[HSE06@PBE] Ga₄AlAs₅ (Imm2), (100) slab, 4.0 Å thin film: EA = 3.4 eV
[PBEsol] alpha-Ga₂O₃ (R3̄c), (0001) slab, 9.0 Å thin film: EA = 4.0 eV [lab value: Ga2O3 (C2/m): electron affinity = 4 eV (approximate)]
[PW91] K₂S (Fm3̄m), (111) slab, 4.3 Å thin film: EA = 1.4 eV
[SCAN] YF₃ (Pnma), (010) slab, 6.9 Å thin film: EA = 1.8 eV
[HSE06@PBE] monoclinic KO₃Cl (P2₁/m), (010) slab, 14.0 Å thin film: EA = 0.9 eV
[PBE] Al₅AsSb₄ (R3m), (112̄0) slab, 8.6 Å thin film: EA = 4.2 eV
[PBE+D3] In2GaSe3, sheet (remark: doubtful): EA = 4.2 eV
[r²SCAN+rVV10] InGaS₃ (C2/m), (110) slab, 11.0 Å thin film: EA = 5.3 eV
[PBEsol] CdI2-type HfS₂, two-dimensional crystal, 1L: EA = 5.2 eV
[PBE] PbSnS2 (C2/m), (100) surface, 8.2 Å film: EA = 3.4 eV
[PBEsol] alpha-PbO2-type GeO2 (Pbcn), (001) surface, 7.2 Å film: EA = 5.4 eV
[PBE] BaS, thin film exposing the (110) face, roughly 11 Å in thickness, outermost Ba sites occupied by Sr: EA = 2.4 eV
[PBEsol] Cd₃SSe₂ (P3̄m1), (112̄0) slab, 7.9 Å thin film: EA = 4.8 eV
[PBE+D3(BJ)] C (Fd-3m), (110) surface, 5.0 Å film, hydrogen-capped: EA = 1.2 eV
[PBEsol] SnSiO₄ (Cmmm), (010) slab, 6.4 Å thin film: EA = 5.9 eV
[SCAN] HfZrS₄ (I4̄m2), (100) slab, 10.1 Å thin film: EA = 5.1 eV